r²SCAN+rVV10 gives VN(100) [Fm-3m] grown on Cu(100) [Fm-3m], lattice match 2 an interfacial work of separation of 1.78 J/m^2, a minimum interfacial distance of 2.05 Å and a Φ(VN) − Φ(Cu) of -0.761 eV.
r²SCAN+rVV10 gives ZnS(110) [F-43m] grown on BiTaO4(010) [Pnna] an interfacial work of separation of 0.539 J/m^2, a minimum interfacial distance of 1.96 Å and an interface dipole of 2.18 eV.